First-principles data

NiPNO5 (Pmn21) was studied in r2SCAN+U+rVV10 (remark: without LO-TO splitting), where its highest phonon wavenumber at q = 0 (without LO–TO splitting) equals 2031 cm-1. Within r2SCAN, OsSmBa$_2$O$_6$ (Fm-3m, no. 225) (remark: has imaginary modes; without LO-TO splitting) is found to have a highest phonon wavenumber at q = 0 (without LO–TO splitting) of 801 cm-1.